{"compound": "Sc,Mo co-doped antipolar orthorhombic Pbca ZrO2 with 6.25% Sc and 3.12% Mo on the cation sites", "system": "fully relaxed, single Zr29Sc2MoO64 SQS", "method": "r²SCAN+rVV10", "effective coordination number (ECN) of Sc": 6.8, "mean Sc bond length [Å]": 2.168, "effective coordination number (ECN) of Zr": 6.8, "mean Zr bond length [Å]": 2.146, "effective coordination number (ECN) of Mo": 6.5, "mean Mo bond length [Å]": 1.978}